Ta4SnC2Se (space group P-6m2)
functional: v2-sregTM
calculated E_gap: 0.0 eV

Zn5MgSe2Te4 (space group P3m1, #156), (0001) in-plane biaxial strain of -1.2%
functional: GLLB-SC
hole effective mass (harmonic mean over directions): 0.324 m_e

Al5Mo (space group P6322, #182)
functional: r²SCAN
formation energy: -0.3 eV atom⁻¹

Y6Ga2O (space group Fm-3m)
functional: MACE-MPA-0 (machine-learned potential)
bulk modulus: 63 GPa